DFT results

Compound & System & Method & Ge-N Wiberg bond order (bond to the leaving group) & Intrinsic atomic orbital charge on the central Ge [e] & Intrinsic atomic orbital charge on the leaving N [e] \\
\hline
third transition state in the aqueous cleavage of the Ge-N bond of GeF3-NH2 (a cluster model of the oxidised surface of a nitride of Ge) by OH⁻ & 3 further explicit waters, etchant at 1 mol/L, associative path; at this point: 2 H transfers & ωB97M-V/SMD//B3LYP-D4 & 0.63 & 1.77 & -0.85 \\
fourth transition state in the aqueous cleavage of the Ge-N bond of Ge(OH)3-NHGeH3 (a cluster model of germanium oxynitride) by H2O2 (keeping its O-O bond) & 3 further explicit waters, etchant at 1 mol/L, associative path; at this point: Ge-N breaks & ωB97M-V/SMD//B3LYP-D4 & 0.10 & 1.75 & -0.94 \\